DFT results

| Compound | Symmetry | System | Theory | Remark | Near-E_F spin polarization [%] |
|---|---|---|---|---|---|
| VCo2Sn | Fm-3m | Al substituting for Sn, 1 in 8 | GGA-PBE | doubtful: the average over energy may be far from the value at the Fermi level itself, and can even change the other way | 53.28 |